According to B2GP-PLYP-D3(BJ)//ωB97X-D3(BJ), the gas-phase EI fragmentation pathway Rh(C2H4)(CO) + e⁻ → [Rh(C2H4)]⁺ + CO + 2e⁻ (remark: not checked against measurements) has a thermochemical threshold energy at 0 K of 9.06 eV. At the r2SCAN-D4//ωB97X-D3(BJ) level, electron-impact ion-pair formation from gas-phase ReO3 giving ReO2⁺ and O⁻ (remark: not checked against measurements; a ground state's spin is unsure) shows a thermochemical threshold energy at 0 K of 14.50 eV. At the PBE0-D3(BJ)//ωB97X-D3(BJ) level, the gas-phase dissociative electron attachment e⁻ + FeI2 → FeI + I⁻ (remark: not checked against measurements; a ground state's spin is unsure) shows a thermochemical threshold energy at 0 K of 0.42 eV. According to CCSD(T)//PBE0-D3(BJ), the gas-phase reaction ZrH(NMe2)3 → Zr(NMe2)3 + H (remark: not checked against measurements) has a bond dissociation enthalpy at 298 K of 324.7 kJ/mol.